{"compound": "Ca₅Ir₃O₁₂", "space_group": "No. 189", "system": "substitutional B on the O site (5-fold site), 1-in-24 replacement", "method": "r2SCAN", "remark": "doubtful: the average over energy may be far from the value at the Fermi level itself, and can even change the other way", "density of states N(E) averaged over approximately EF ± 0.4 eV [states/eV per atom]": 0.504}